Simulation summary

Crystal	Space group	Case	Method	Result
PtSnZr₂S₈	-	free-standing 2D crystal	HSE	theoretical Eg^dir 1.742 eV
TaNb4CrN6	P3m1	+1.6% uniaxial strain along [11-20]	r²SCAN	cell length a 2.927 Å; c lattice constant 16.89 Å; crystallographic density Dx 9.038 g cm⁻³; mean NN distance 2.183 Å; shortest Nb–neighbor distance in the first coordination shell 2.198 Å; longest Nb–X distance (X = first-shell neighbor) 2.238 Å
Co3Pd3In2Sb2	Pmm2	-	r²SCAN	magnetic moment 0.32 Bohr magnetons per atom
Cs2AuCoF6	Fm-3m	on the lattice of Cs2AgCoF6	GGA-PBE	density of states within about 0.2 eV of the Fermi energy 0.983 states/eV per atom; spin polarization P close to the Fermi level -70.84 %; maximum local spin moment 2.538 μB